First-principles data

| Formula | Case | Method | Breaking C–I bond length [angstrom] | Mayer bond order of the breaking C–I bond | Length of the forming Ir–C bond [angstrom] | Forming-bond Ir-C Mayer BO | Length of the forming Ir–I bond [angstrom] | Forming-bond Ir-I Mayer BO |
|---|---|---|---|---|---|---|---|---|
| TS of the oxidative addition IrCl3(g) + CH3CH2I(g) → Ir(C2H5)Cl3I(g) | singlet-state reaction | ωB97X-D3(BJ) | 2.73 | 0.29 | 1.98 | 0.85 | 2.65 | 0.73 |